At the DFT (PBE) level, Hf₃SnO₈ in P4̄m2 (remark: doubtful) shows a hole effective mass (harmonic mean over directions) of 1.431 m_0.

According to PBE+D3(BJ), Al₄TeSe₂S in P3 (+2% biaxial strain parallel to (0001)) has a hole effective mass (harmonic mean over directions) of 0.434 m_0, a strain energy of 6.458 meV per atom and a mean in-plane stress σ_∥ (positive = tensile) of 2.022 GPa.

At the DFT (PBEsol) level, Ag₂SnCl₆ in Fm3̄m (at the lattice parameters of K₂SnCl₆) (remark: doubtful) shows a hole effective mass (harmonic mean over directions) of 1.524 m_0.

At the DFT (PBE) level, ordered In₀.₂Al₀.₈Sb in R3m shows a hole effective mass (harmonic mean over directions) of 0.142 m_0.

According to DFT (PBE), BaSrHf₂O₆ in P4/mmm (+2% biaxial strain parallel to (100)) (remark: doubtful) has a hole effective mass (harmonic mean over directions) of 1.354 m_0.

According to GLLB-SC, PbSnSSe in Pm has a hole effective mass (harmonic mean over directions) of 0.613 m_0.

At the DFT (PBEsol) level, ordered Sn₀.₅Si₀.₅O₂ in Cmmm (+2% biaxial (001) strain at constant perpendicular cell length) shows a hole effective mass (harmonic mean over directions) of 1.398 m_0, a strain energy of 11.26 meV per atom and a mean in-plane stress σ_∥ (positive = tensile) of 9.159 GPa.

At the DFT (PBEsol) level, GaAl3N4 in P3m1 (+3% biaxial strain in the (0001) plane, other dimensions held) shows a hole effective mass (harmonic mean over directions) of 0.650 m_0, a strain energy of 28.08 meV per atom and a mean in-plane stress σ_∥ (positive = tensile) of 13.32 GPa.

According to DFT (PBEsol), Sc₂AlGaN₄ in P3m1 (-2.4% strain applied along the [11̄00] axis) (remark: doubtful) has a hole effective mass (harmonic mean over directions) of 5.069 m_0.

At the BLYP level, Ba₂Bi₂O₅ in P2₁/c (+2.4% biaxial strain parallel to (001)) shows a hole effective mass (harmonic mean over directions) of 1.606 m_0.

According to GLLB-SC, ordered Ga₀.₅Al₀.₅N in P3m1 has a hole effective mass (harmonic mean over directions) of 0.915 m_0.

According to SCAN, Pb₇S₄Se₃ in R3m (remark: doubtful) has a hole effective mass (harmonic mean over directions) of 0.121 m_0.

According to rev-vdW-DF2, Ga₂YBN₄ in P3m1 has a hole effective mass (harmonic mean over directions) of 1.568 m_0.

At the rev-vdW-DF2 level, W₃MoSe₆Te₂ in P6̄m2 (remark: doubtful: the gap is so narrow that the bands may be inverted) shows a hole effective mass (harmonic mean over directions) of 1.177 m_0.

At the PBE+D3(BJ) level, Mo2SSe2Te in Cm shows a hole effective mass (harmonic mean over directions) of 1.068 m_0.

At the vdW-DF-C09 level, WMoSSe₃ in P3m1 (-1.5% biaxial strain parallel to (0001)) shows a hole effective mass (harmonic mean over directions) of 1.020 m_0.